molybdenum(VI) oxide-II (space group P21/m), Pt dopant on a Mo site, dopant: Pt, 12.5%
functional: rVV10
net spin moment of the cell: 2 μB
largest spin moment on one atom: 0.856 μB

Cd4MnS4Se (space group I-4), P dopant on a S site, dopant: P, 25%
functional: DFT-r2SCAN
net spin moment of the cell: 4 μB
largest spin moment on one atom: 3.918 μB

Ba2Cu2SSe2 (space group C2/m), Pb dopant on a Cu site, 1/8 substitution
functional: DFT-PBEsol
remark: doubtful
net spin moment of the cell: 0.333 μB
largest spin moment on one atom: 0.046 μB

MoSeTe (space group P-3m1), neutral vacancy on the Se sublattice (site 2 of 2), 36-atom supercell
functional: rVV10
remark: doubtful
net spin moment of the cell: 0.114 μB
largest spin moment on one atom: 0.029 μB

rock-salt PbSe (space group Fm-3m), Mo substituting for Pb, 1 in 16
functional: DFT-PBEsol
remark: doubtful: the moment doesn't fit the electron count, so bands are partly filled on this k-mesh
net spin moment of the cell: 3 μB
largest spin moment on one atom: 2.097 μB

KLi6BiO6 (space group R-3m), neutral Li vacancy, 28-atom cell
functional: DFT-r2SCAN
net spin moment of the cell: 1 μB
largest spin moment on one atom: 0.148 μB

FrKCl2 (francium potassium chloride) (space group R-3m), Ba dopant on a K site, 1/7 substitution
functional: BEEF-vdW
remark: doubtful: the moment doesn't fit the electron count, so bands are partly filled on this k-mesh
net spin moment of the cell: 0.749 μB
largest spin moment on one atom: 0.051 μB

MgAuF5 (space group P-1), Ag substituting for Mg, 1 in 4
functional: r2SCAN+rVV10
net spin moment of the cell: 1 μB
largest spin moment on one atom: 0.601 μB

Ni5Cu7 (space group P3m1), Pd substituting for Cu (site 1 of 7), 14.3% Pd
functional: DFT-r2SCAN
remark: doubtful
net spin moment of the cell: 3.32 μB

Q-phase sodium niobate, neutral vacancy on the O sublattice (site 1 of 4), 40-atom supercell
functional: DFT-HSE06
remark: doubtful
net spin moment of the cell: 0.000 μB

YInO3 (yttrium indium oxide) (space group P63cm), Mo dopant on an In site, 1/6 substitution
functional: LDA+U
net spin moment of the cell: 1.001 μB
largest spin moment on one atom: 0.813 μB

Mg3MnN3 (space group Cmcm), C substituting for N (6-fold site), 1 in 12
functional: DFT-PBEsol
net spin moment of the cell: 1 μB
largest spin moment on one atom: 1.491 μB

diamond cubic Si (space group Fd-3m), Ir substituting for Si, 1 in 54
functional: DFT-PBEsol
remark: doubtful: the moment doesn't fit the electron count, so bands are partly filled on this k-mesh
net spin moment of the cell: 0.750 μB
largest spin moment on one atom: 0.112 μB

Sc4Al3N7 (scandium aluminum nitride) (space group Cm), neutral vacancy on the Al sublattice (site 1 of 3), 42-atom supercell
functional: DFT-r2SCAN
remark: doubtful: the moment doesn't fit the electron count, so bands are partly filled on this k-mesh
net spin moment of the cell: 2.036 μB
largest spin moment on one atom: 0.312 μB

TeO3 (space group R-3c), Be substituting for Te, 1 in 8
functional: DFT-r2SCAN
net spin moment of the cell: 4 μB
largest spin moment on one atom: 0.579 μB

Ba2SiSSe3 (space group P21/m), P dopant on a Se site (site 1 of 2), dopant: P, 16.7%
functional: PBEsol+D3(BJ)
net spin moment of the cell: 1 μB
largest spin moment on one atom: 0.619 μB